PBEsol run on AuCuSn2 (space group P-3m1) finished: enthalpy of formation = -0.16 eV atom⁻¹
PET-MAD-S 1.6 (machine-learned potential) run on TaNbMo2 (space group Fm-3m) finished: enthalpy of formation = -0.15 eV atom⁻¹